DFT results

According to DFT-PBEsol, MnFeCo in P3m1 (remark: doubtful) has a heat of formation of 0.1 eV atom⁻¹. At the DFT-PBE level, TaNbP2 in Pc (remark: doubtful: it includes the strain energy of another functional's geometry) shows a heat of formation of -1.0 eV atom⁻¹. According to DFT-PBEsol, Ti2ZrNbGe2Si6 in C222 has a heat of formation of -0.6 eV atom⁻¹. At the r2SCAN+rVV10 level, a sheet of ZrPtS2Se2 in Pm (1-layer) (remark: doubtful: it includes the strain energy of another functional's geometry) shows a heat of formation of -0.9 eV atom⁻¹. At the MS2 level, a sheet of SnPtS4 in C2/m (1-layer) (remark: doubtful: it includes the strain energy of another functional's geometry) shows a heat of formation of -0.4 eV atom⁻¹. At the rVV10 level, Ti2TaNbV2N6 in C2 (remark: doubtful: it includes the strain energy of another functional's geometry) shows a heat of formation of -1.3 eV atom⁻¹. According to DFT (LDA), CaPd2As2 in I4/mmm (remark: doubtful: it includes the strain energy of another functional's geometry) has a heat of formation of -0.8 eV atom⁻¹. At the MACE-MPA-0 (machine-learned potential) level, FeB-type TiSi in Pnma shows a heat of formation of -0.8 eV atom⁻¹. In the lab, it shows a formation enthalpy of -39.2 kcal/mol (orthorhombic). At the DFT (LDA) level, tetragonal Fe2As (remark: doubtful: it includes the strain energy of another functional's geometry) shows a heat of formation of 0.0 eV atom⁻¹. At the r2SCAN+rVV10 level, NbWSe2Te2 in P-6m2 (remark: doubtful: it includes the strain energy of another functional's geometry) shows a heat of formation of -0.5 eV atom⁻¹. At the MACE-MPA-0 (machine-learned potential) level, GeSi2C2Sn in P3m1 shows a heat of formation of 0.3 eV atom⁻¹. At the DFT (LDA) level, Ga2TeSe in P-6m2 shows a heat of formation of -0.4 eV atom⁻¹. According to DFT-PBE, Si4Sn3Ge in Pm has a heat of formation of 0.1 eV atom⁻¹. At the PBEsol+D3 level, Se5S4 in P1 (remark: doubtful: it includes the strain energy of another functional's geometry) shows a heat of formation of 0.0 eV atom⁻¹. At the DFT-PBEsol level, MgCeLuGe2 in Cmmm shows a heat of formation of -0.7 eV atom⁻¹. At the PBE+D3(BJ) level, a sheet of Sb4Se3S3 in P2/m (1 layer) shows a heat of formation of -0.2 eV atom⁻¹.